Computed values

Be-ZIF (2-H, 4-Cl, 5-Cl)
functional: PBE perturbation theory
refractive index: 1.511

Cd-ZIF (2-Br, 4-Br, 5-Br)
functional: PBE-D4
refractive index: 1.519
relative static permittivity εr(0): 2.74
largest cavity diameter: 9.36 Å

trigonal magnesium bromide chloride (MgBrCl) in P-3m1
functional: r2SCAN, of the electrons alone
refractive index: 1.696
n_max − n_min: 0.102

rhombohedral perovskite LAO
functional: r2SCAN, of the electrons alone, at long wavelengths
refractive index: 2.097
n_max − n_min: 0.012
experiment: refractive index 2 (single crystal, at 611 nm)

monoclinic CaYCuBr6 in C2
functional: r2SCAN, of the electrons alone, at long wavelengths
refractive index: 1.855
n_max − n_min: 0.185

orthorhombic TaO(AsO4) in Pca21
functional: r2SCAN, of the electrons alone, at long wavelengths
refractive index: 1.902
n_max − n_min: 0.068

Cd-ZIF (2-F, 4-F, 5-F)
functional: PBE-D4
refractive index: 1.259
relative static permittivity εr(0): 1.97
density (calc.): 1.17 g/cc